Simulation summary

Crystal & Functional & Remark & Result \\
\hline
a-Si$_{0.63}$Ba$_{0.37}$O$_{x}$N$_{y}$ (N/(N+O) = 0.51) & r2SCAN+rVV10 & a learned potential made the glass & harmonic heat capacity at 100 K 0.188 kJ/(kg K); harmonic heat capacity at 150 K 0.267 kJ/(kg K); harmonic heat capacity at 200 K 0.334 kJ/(kg K); harmonic heat capacity at 250 K 0.388 kJ/(kg K); harmonic heat capacity at 300 K 0.433 kJ/(kg K); harmonic heat capacity at 400 K 0.499 kJ/(kg K) \\
a-Si$_{0.61}$Y$_{0.39}$O$_{x}$N$_{y}$ (N/(N+O) = 0.17) & r2SCAN+rVV10 & a learned potential made the glass & harmonic heat capacity at 500 K 0.705 kJ/(kg K); harmonic heat capacity at 600 K 0.742 kJ/(kg K) \\
a-Hf$_{0.7}$Al$_{0.22}$Zr$_{0.08}$O$_{x}$N$_{y}$ (N/(N+O) = 0.3) & r2SCAN+rVV10 & a learned potential made the glass & harmonic heat capacity at 500 K 0.356 kJ/(kg K); harmonic heat capacity at 600 K 0.369 kJ/(kg K) \\
a-Ge$_{5}$S$_{81}$Te$_{14}$ & r2SCAN+rVV10 & a learned potential made the glass & harmonic heat capacity at 100 K 0.296 kJ/(kg K); harmonic heat capacity at 150 K 0.371 kJ/(kg K); harmonic heat capacity at 200 K 0.419 kJ/(kg K); harmonic heat capacity at 250 K 0.449 kJ/(kg K); harmonic heat capacity at 300 K 0.469 kJ/(kg K); harmonic heat capacity at 400 K 0.491 kJ/(kg K) \\
a-Ge$_{0.68}$Ti$_{0.32}$O$_{2}$ & r2SCAN+rVV10 & a learned potential made the glass & harmonic heat capacity at 500 K 0.665 kJ/(kg K); harmonic heat capacity at 600 K 0.693 kJ/(kg K) \\
a-Ge$_{7}$Sb$_{12}$Se$_{81}$ & r2SCAN+rVV10 & a learned potential made the glass & harmonic heat capacity at 500 K 0.293 kJ/(kg K); harmonic heat capacity at 600 K 0.295 kJ/(kg K) \\
a-As$_{27}$S$_{30}$Se$_{43}$ & r2SCAN+rVV10 & a learned potential made the glass & harmonic heat capacity at 500 K 0.380 kJ/(kg K); harmonic heat capacity at 600 K 0.383 kJ/(kg K) \\
a-Ge$_{0.5}$Pb$_{0.5}$O$_{1.5}$ & r2SCAN+rVV10 & a learned potential made the glass & harmonic heat capacity at 500 K 0.342 kJ/(kg K); harmonic heat capacity at 600 K 0.352 kJ/(kg K) \\